DFT results

[r²SCAN+rVV10//rev-vdW-DF2] MoO(OH)I2* → MoO2I2* + H* on Mo(110) (remark: this method puts whole depositions too far uphill): reaction energy (each species adsorbed separately) = -1.20 eV
[PBEsol] YNiAl4 in No. 63, crystal structure from r2SCAN, cell edges a, c, b in order of increasing length: product ρλ of resistivity and mean free path (constant mean free path, along a) = 12.3 ×10⁻¹⁶ Ω m², product ρλ of resistivity and mean free path (constant mean free path, along b) = 32.4 ×10⁻¹⁶ Ω m², product ρλ of resistivity and mean free path (constant mean free path, along c) = 15.0 ×10⁻¹⁶ Ω m², product ρλ of resistivity and mean free path (constant mean free path, from the conductivity's mean over directions) = 16.8 ×10⁻¹⁶ Ω m²
[r²SCAN-D4//ωB97X-D3(BJ)] gas-phase dissociation ZnMe(tBu) → ZnMe + tBu (remark: not checked against measurements): bond dissociation energy at 0 K = 2.29 eV
[HSE06] beta-gallium oxide in No. 12, v_Ga-F_O complex, charge 0, spin 1, on the Ga site with 4 O at a mean 1.84 Å and the O site with 3 Ga at a mean 1.91 Å, about C1 symmetry, nucleus: O with 3 Ga at 1.86 to 2.01 Å, 4.91 Å from the atom with the most spin: isotropic ¹⁷O hyperfine coupling a = -27.9 MHz, axial ¹⁷O hyperfine coupling b (A∥ = a + 2b) = -40.3 MHz, net spin on the atom (in its Voronoi cell) = 0.496 electrons, net s spin on the atom (in its PAW sphere) = 0.010 electrons, net p spin on the atom (in its PAW sphere) = 0.423 electrons
[r²SCAN+rVV10//rev-vdW-DF2] CF3C(O)CHC(CF)O* → CC(O)CHC(CF3)O* + F* on Ru(0001) (remark: not checked against measurements): reaction energy (each species adsorbed separately) = -0.93 eV
[r²SCAN+rVV10] unsupported 8-cation-layer (101) slab cleaved from ferroelectric o-Hf0.5Zr0.5O2 (Pca21), polar axis c, Hf and Zr in alternate planes, with 1 × (O replaced by N on the positive face and O replaced by F on the negative face) per 37 Å² cell (remark: not checked against measurements): surface energy (mean of both faces, relative to the crystal and free HF and NH3 and H2O at 0 K) = 2.16 J/m², energy relative to the bulk monoclinic (P21/c) phase and free HF and NH3 and H2O at 0 K = 658.3 meV per cation, energy of the crystal that it was cut from relative to the bulk monoclinic (P21/c) phase = 38.7 meV per cation, energy change from the bare film (per pair of charges put on the faces, taking up HF and NH3 and giving off H2O, negative if favorable) = -0.226 eV, vacuum level at the polarization's positive face minus that at its negative face = -0.63 eV, change in ionisation energy from the bare film (from the bulk band edge, mean of both faces) = 0.46 eV
[ωB97M-V//ωB97X-D3(BJ)] gas-phase fragmentation of the CF2ClI⁻ anion to CFClI⁻ and atomic fluorine (remark: not checked against measurements): dissociation energy at 0 K = 3.95 eV
[ωB97M-V//ωB97X-D3(BJ)] gas-phase dissociative ionization e⁻ + BMe(OH)2 → B(OH)2 + CH3⁺ + 2 e⁻ (remark: not checked against measurements): thermochemical threshold energy at 0 K = 14.30 eV
[harmonic transition-state theory on rev-vdW-DF2] the reaction HCl* → Cl* + H* on Si-terminated CoSi2(111) precovered with 5.4 SiCl per nm², 1.12 nm² cell (remark: this method missed its lab check on clean surfaces' barriers): log10 of the forward rate constant in s⁻¹ (200 °C) = 10.4, log10 of the forward rate constant in s⁻¹ (300 °C) = 10.7, log10 of the forward rate constant in s⁻¹ (400 °C) = 11.0, log10 of the backward rate constant in s⁻¹ (300 °C, per site at unit coverages) = 6.7, log10 of the reaction probability per collision from the gas (300 °C, if the layer doesn't block it) = -1.0
[optB88-vdW//rev-vdW-DF2] CH2NH2(ads) on the mixed Sc–Si termination of ScSi(010) (unit cell edges c < a < b) (remark: the same calculation in rev-vdW-DF2 missed its lab check): formation energy (against CH4(g), NH3(g) and H2(g)) = 0.23 eV
[B2GP-PLYP-D3(BJ)//ωB97X-D3(BJ)] gas-phase Co(NO)(PH3)⁺ production via e⁻ + Co(CO)(NO)(PH3) → Co(NO)(PH3)⁺ + CO + 2e⁻ (remark: not checked against measurements; a ground state's spin is unsure): thermochemical threshold energy at 0 K = 8.62 eV
[HSE06] polar orthorhombic Hf0.5Zr0.5O2 (space group 29) with cation-site Cr at 6.25% and compensating O vacancies on 1.56% of the O sublattice, fully relaxed Hf15Zr15Cr2O63 supercell, one special quasi-random structure (remark: not checked against measurements): calculated band gap (counting any defect levels) = 4.41 eV
[RPBE on rescaled PBEsol geometries] platinum (Pt) in No. 225, freestanding nanowire (growth direction [110], diameter 0.98 nm), 14 atoms per unit cell, T = 300 K, transport along the wire axis (remark: not checked against measurements): ballistic conductance (Fermi level shifted by -0.2 eV) = 15.1 G₀, ballistic conductance (Fermi level shifted by -0.1 eV) = 13.1 G₀, ballistic conductance (Fermi level shifted by +0.1 eV) = 12.9 G₀, ballistic conductance (Fermi level shifted by +0.2 eV) = 12.5 G₀
[r²SCAN+rVV10] α-cristobalite SiO2(101) with 4.9 single silanols per nm², etch step (*O)3Si(OH) + H2O(g) → (*O)2Si(OH)2 + *OH (H2O breaking the Si-O back bond, with a neighbouring group of the surface as the proton's relay), 1.63 nm² cell: length of the new Si-O bond in the product = 1.66 Å, length of the new O-H bond in the product (shorter of two) = 0.97 Å, length of the new O-H bond in the product (longer of two) = 0.97 Å
[transition-state theory on ωB97M-V//r²SCAN+rVV10] amorphous Ta2O5 with 4.7 OH per 100 Å² of surface, H2O adsorbed on a full inhibitor layer of acetic acid (bound by AcOH + OH* → C2H3O2* + H2O; 3.9 per nm²), surface cell area 1.27 nm², p = 10 Pa (remark: r2SCAN+rVV10 missed its lab check on layers' densities and losses; includes a rearrangement of the surface; one patch of a glass that a learned potential made; the reference surface relaxed to a lower form; the slab has a lower form): log10 of the equilibrium fractional coverage by the intact molecule, ignoring reactions (250 °C) = -3.4
[ωB97M-V//ωB97X-D3(BJ)] the gas-phase dissociation C2F5COF⁻ → CF2CFO⁻ + CF3, parent molecule: pentafluoropropionyl fluoride (remark: not checked against measurements): dissociation energy at 0 K = 2.24 eV
[r²SCAN] amorphous mixed oxide of indium, gallium and zinc in the atomic proportions 3:1:2, O atom (bonded to 1 In, 1 Ga and 1 Zn; 3.66 Å from the defect) at interstitial H (charge -1; as H on metal; nearest metals Zn at 1.6 Å, In at 2.1 Å, Zn at 2.6 Å, Zn at 2.7 Å and Zn at 3.1 Å) (remark: not checked against measurements; a learned potential made the glass; usually not the lowest form at this charge; without the cell's charged background, about 0.2 eV higher per unit of positive charge; with the core hole its sign may differ): initial-state O 1s binding-energy shift (relative to its element's mean in the defect-free film) = -0.48 eV, initial-state O 1s binding-energy shift (relative to the same atom without the defect) = -0.06 eV
[HISS] 4H-silicon carbide in No. 186, point defect v_C, C k-site, spin moment 1 μB at q = +1, 0 μB at q = 0, not the ground-state structure at q = 0 but a metastable one (remark: a lower electronic state was found; from an extrapolated curve; such barriers missed their lab check, and real ones can be far lower): classical capture barrier from the configuration-coordinate curves (electron capture at charge +1) = 0.32 eV
[HSE06 on r²SCAN geometries] a-InZnO (In:Zn = 1:2), Zn atom (bonded to 4 O; 3.70 Å from the defect) at an O vacancy holding one H (charge +1; as H on metal; the missing O was bonded to 3 In and 1 Zn; nearest metals Zn at 2.1 Å, In at 2.1 Å, In at 2.6 Å, In at 3.1 Å and In at 3.2 Å) (remark: such values missed their lab check; a learned potential made the glass): quadrupole coupling C_Q of ⁶⁷Zn = 25.7 MHz
[HSE06 on r²SCAN geometries] amorphous mixed oxide of indium, gallium and zinc in the atomic proportions 1:3:2, Ga atom (bonded to 4 O; 3.47 Å from the defect) at an O vacancy holding two H (charge 0; as two H on metals; the missing O was bonded to 2 In, 1 Ga and 1 Zn; nearest metals In at 1.6 Å, Ga at 1.8 Å, Zn at 2.7 Å, In at 3.3 Å and Ga at 3.8 Å) (remark: such values missed their lab check; a learned potential made the glass; the structure isn't a minimum in HSE06; includes a lasting rearrangement of the glass; the sign means little, as η is near 1): quadrupole coupling C_Q of ⁷¹Ga = -11.7 MHz
[r²SCAN+rVV10//rev-vdW-DF2] reaction Si2Cl6(g) → 1/2 Si(s) + 3/2 SiCl4(g) (remark: not checked against measurements): electronic reaction energy = -0.16 eV, reaction free energy with each gas at 1 bar (200 °C) = -0.42 eV, reaction free energy with each gas at 1 bar (300 °C) = -0.46 eV, reaction free energy with each gas at 1 bar (400 °C) = -0.51 eV
[LAK on r²SCAN geometries] amorphous mixed oxide of indium, gallium and zinc in the atomic proportions 2:1:1, O atom (bonded to 1 In, 1 Ga and 1 Zn at 1.87 to 2.13 Å), pristine, quenched model 1 (remark: such values missed their lab check; a learned potential made the glass): quadrupole coupling C_Q of ¹⁷O = 4.62 MHz
[CCSD(T)//ωB97X-D3(BJ)] the gas-phase protolysis NbCl5 + CH3CH(CH3)OH → Nb(CH3CH(CH3)O)Cl4 + HCl (remark: the same calculation in ωB97M-V missed its lab check on transition metals' reaction enthalpies): reaction enthalpy at 298 K = -49.1 kJ/mol
[HSE06] ordered Ge0.25Si0.75 in No. 115, point defect C_Ge, ordered structure, atoms exchanged with the bulk elements (remark: not checked against measurements): formation energy with Fermi level in mid gap = 1.60 eV, most stable charge with Fermi level in mid gap = 0.00 e, formation energy with Fermi level at valence band top (charge 0) = 1.60 eV